First-principles data

Au1 Hg3 (P6₃/mmc, No. 194) | PBE+D3(BJ) | E_form 0.09 eV atom⁻¹
Li2MnCoP2 (P-4m2), -0.5% biaxial strain in the (001) plane | DFT (PBE) | a 3.686 angstrom | c 5.907 angstrom | density 3.924 g cm⁻³ | mean distance to the closest neighbouring atom 2.353 angstrom | shortest center-to-vertex distance in the Li coordination polyhedron 2.614 angstrom | first-shell Li bond distance (max.) 2.758 angstrom
Si7C6Ge (R3m) | rSCAN | density of states within about 0.4 eV of the Fermi energy 0.118 states/eV per atom
Bi1 Ga1 O3 (R3c, No. 161), -1.5% biaxial strain in the (0001) plane | HSE06@PBE | calculated bandgap energy 4.31 eV
Au1 Cr4 In1 Se8 (F4̄3m, No. 216) | r2SCAN meta-GGA | largest single-site spin moment (m_max) 2.881 μ_B
Pb1 Sn4 Te5 (I4/mmm, No. 139), +2% biaxial strain in the (100) plane | DFT (PBEsol) | cell volume per atom 32.5 Å³ per atom
TaNb3C4 (C2/m) | LAK | density of states within about 0.2 eV of the Fermi energy 0.343 states/eV per atom
Na5AuO2S (P4/mmm), -1.6% biaxial strain in the (001) plane | DFT (PBE) | average electron effective mass 0.48 mₑ